Q: What does transition-state theory on r2SCAN+rVV10 (no better than guessing on published processes) give for the initial uptake of bis(cyclopentadienyl)ruthenium with no inhibitor on bare Ru(0001) versus α-cristobalite SiO2(101) with 4.9 single silanols per nm² (precursor pressure at the surface 10 Pa) (remark: this method missed its lab check on sticking probabilities; first steps on ideal surfaces, not a film's selectivity; this approach missed its lab check on selectivity; uptake on Ru(0001) may be too high)?
A: The log10 uptake-rate ratio, Ru(0001) vs. silanol-terminated cristobalite, at 250 °C is 20.2 and the log10 uptake-rate ratio, Ru(0001) vs. silanol-terminated cristobalite, at 350 °C is 16.8.